DFT results

compound; symmetry; case; functional; remark; result
rhombohedral Bi2Se3; -; Fe_Bi; r²SCAN+rVV10; -; "Bader charge of the Fe atom (defect charge 0) 1.16 e; Bader charge of the Fe atom (defect charge -1) 1.01 e"
H-decorated V_O near the interface between Al2O3 and GaN(0001); -; 1.1 Å deep in a-Al2O3 on Ga-face GaN (0001), interface 1; HSE; "one site in one model; the passivant doesn't stay bonded at the defect; includes a wider rearrangement of the stack; this method missed its lab check"; transition level above valence band of GaN (+3/+1) 1.33 eV
gas-phase ion-pair formation e⁻ + Co(acac)(C2H4) → Co(C2H4)⁺ + acac⁻ + e⁻; -; acac: acetylacetonato; PBE0-D3(BJ)//ωB97X-D3(BJ); not checked against measurements; thermochemical threshold energy at 0 K 8.07 eV
amorphous In-Ga-Zn oxide (In:Ga:Zn = 5:1:6); -; "O atom (neighbours Zn at 1.92 Å (which has 4 O), Zn at 1.96 Å (4 O), Zn at 2.01 Å (4 O), Ga at 2.10 Å (3 O); 3.09 Å from the defect) at an O vacancy holding one H (charge -1; as H on metal; the missing O was bonded to 2 In and 1 Ga; nearest metals Ga at 1.6 Å, In at 1.7 Å, In at 2.4 Å, Zn at 3.3 Å and Zn at 3.7 Å)"; r²SCAN; "such values missed their lab check; a learned potential made the glass; it may ionize in a larger cell; metals trap two of the electrons, and in HSE06 such forms are almost never as stable as charge +1"; "quadrupole coupling C_Q of ¹⁷O 1.80 MHz; field-gradient asymmetry η 0.62"
wurtzite ZnO; P63mc; Ag on Zn's site next to Al on Zn's site, charge +1, spin 1/2, about C1 symmetry, nucleus: Zn with 4 O at 1.95 to 2.03 Å, 3.35 Å from the atom with the most spin; DD-PBE0 on HSE06 geometries; -; "quadrupole coupling eQVzz/h of ⁶⁷Zn 8.21 MHz; net spin on the atom (in its Voronoi cell) 0.005 electrons"
the reaction SiH3Br* → SiH2Br* + H* on Si-terminated ZrSi2(021) (axes c < a < b); -; -; harmonic transition-state theory on r²SCAN+rVV10//rev-vdW-DF2; the same calculation in rev-vdW-DF2 missed its lab check on barriers; "log10 of the forward rate constant in s⁻¹ (200 °C) 10.7; log10 of the forward rate constant in s⁻¹ (300 °C) 11.0; log10 of the forward rate constant in s⁻¹ (400 °C) 11.2; log10 of the backward rate constant in s⁻¹ (300 °C, per site at unit coverages) -1.0; log10 of the reaction probability per collision from the gas (300 °C) -0.8"
a free-standing (001) film of 6 cation layers cut from tetragonal (P42/nmc) Hf0.5Zr0.5O2; -; indexed on a 3.6 × 3.6 × 5.2 Å cell, Hf and Zr in alternate planes, with 1 × (O replaced by NH) on each face per 26 Å² cell; r²SCAN+rVV10; "not checked against measurements; it may have no barrier to the lower form; sensitive to the arrangement of H; only metastable"; magnitude of the difference between its faces' vacuum levels 0.00 eV
α-Ga2O3; R-3c, no. 167; Rh_Ga; HSE; "a charge may not be stable; the carriers may be the host's own"; highest stable charge 3 e